Formula, System, Functional, Remark, Result
low-density a-InGaZnO4 model with ρ = 5.24 g·cm⁻³, "Zn atom (bonded to 4 O; 3.60 Å from the defect) at an O vacancy holding two H (charge 0; as two H on metals; the missing O was bonded to 1 In, 1 Ga and 1 Zn; nearest metals Ga at 1.7 Å, Zn at 1.8 Å, In at 2.7 Å, Zn at 2.8 Å and In at 3.5 Å)", HSE06 on r²SCAN geometries, such values missed their lab check; a learned potential made the glass, ⁶⁷Zn C_Q 40.6 MHz
amorphous In-Ga-Zn oxide (In:Ga:Zn = 4:2:3), "Zn atom (bonded to 4 O; 3.22 Å from the defect) at an O vacancy holding one H (charge +1; as H on metal; the missing O was bonded to 3 In and 1 Zn; nearest metals In at 2.1 Å, In at 2.3 Å, Zn at 2.3 Å, In at 2.4 Å and Zn at 3.2 Å)", HSE06 on r²SCAN geometries, such values missed their lab check; a learned potential made the glass, ⁶⁷Zn C_Q 14.8 MHz
amorphous In-Ga-Zn oxide (In:Ga:Zn = 1:3:2), "Zn atom (bonded to 5 O at 1.93 to 2.47 Å), defect-free, quenched sample 3", r²SCAN, such values missed their lab check; a learned potential made the glass, ⁶⁷Zn C_Q 21.7 MHz; η (EFG) 0.20
a-InGaZnO (In:Ga:Zn = 1:1:4), "Zn atom (bonded to 5 O; 3.82 Å from the defect) at an O vacancy (charge 0; the missing O was bonded to 2 Ga and 1 Zn; nearest metals Ga at 1.4 Å, Ga at 1.6 Å, Zn at 1.7 Å, Ga at 3.1 Å and Ga at 3.5 Å)", LAK on r²SCAN geometries, such values missed their lab check; a learned potential made the glass, ⁶⁷Zn C_Q 29.6 MHz